When Ti₄Al₂CO in #164 is calculated with Boltzmann equation in r2SCAN (remark: without scattering by electrons; metallic, and in good metals electrons carry most of the heat; the lattice part leaves out scattering by electrons, so may be too high), the ratio of largest to smallest principal lattice thermal conductivity at 300 K from the phonon Boltzmann equation at the r²SCAN level is 2.31, the lattice thermal conductivity along the least conductive direction at 300 K (BTE, r2SCAN) is 12.29 W/(m·K), the Tr(κL)/3 at 300 K from DFT (r2SCAN) and the Boltzmann transport equation is 23.04 W/(m·K) and the average lattice thermal conductivity at 300 K for a grain size of 20 nm (r2SCAN) is 8.57 W/(m·K).

We ran DD-r2SCANH on monoclinic LiVO₃ and found that its DD-r²SCANH direct–fundamental gap difference Eg,dir − Eg is 0.13 eV.

When Sc₃HfO in #123 is calculated with r2SCAN+rVV10, the maximum local magnetic moment is 0.91 μ_B, the magnetic polarization J is 0.00 T, the spin polarization ratio at the Fermi energy (absolute value) is 0.00 % and the energy advantage of parallel spin alignment over the best alternative arrangement is -62 meV per magnetic atom.

When RbNa2TaO4 in I-42m is calculated with DFT-HSE06, the calculated band gap is 5.6 eV.

We ran DFT-HSE06 on Sr₅CaO₆ in #12 and found that its phonon thermal conductivity in the direction of highest conductivity at 300 K from HSE06 Boltzmann transport calculations is 6.51 W/(m·K).

We ran DFT-r2SCAN on Sc2CSb in P63/mmc and found that its magnetization M is 0.0 μB/atom.

We ran DFT-r2SCAN on Zr6CoSb2 in P-62m and found that its V/N is 21 A^3/atom.

When KAg₄In₈ in #139 is calculated with phonons alone in r2SCAN, at 300 K, the conduction-electron mean free path at 300 K calculated with r2SCAN plus any correction for spin-orbit interaction is 7.0 nm and the intrinsic (phonon-limited) resistivity ρe-ph at T = 300 K (r²SCAN plus SOC correction, if any) is 25.46 micro-ohm cm.

When the (101) face of Pd₄Cu₃ in #12 is calculated with DFT-r2SCAN, the surface energy per unit area is 1.6 J/m2.

We ran r2SCAN+U on Tl₂MoF₅ in #15 and found that its maximum local magnetic moment is 1.73 μ_B, its magnetic polarization J is 0.00 T and its energy advantage of parallel spin alignment over the best alternative arrangement is -4 meV per magnetic atom.

When Ca₃SiO₅ in #186 is calculated with Meep, on r2SCAN with the gap of HSE06, the flat-lens zone efficiency at λ = 365 nm is 32.8 %.

We ran DFT-HSE06 on Ca3Nb4O12F2 in R-3m and found that its calculated band gap is 4.2 eV.